SevenNet-l3i5 (machine-learned potential) gives rhombohedral lithium tantalum niobium oxide Li2TaNbO6 [R-3] ((0001) biaxial strain, ε∥ = +1.6%, ε⊥ = 0) an E(ε) − E(0) of 5.132 meV per atom and an average in-plane stress (tensile positive) of 4.473 GPa.